monoclinic HfO2 [P21/c], pair made of a substitutional barium impurity at the hafnium site and copper at an interstitial site, charge +1, spin 1, about C1 symmetry, nucleus: Hf with 7 O at 2.03 to 2.37 Å, 3.35 Å from the atom with the most spin by r2SCAN on HSE06 geometries => Voronoi spin population of the atom -0.011 electrons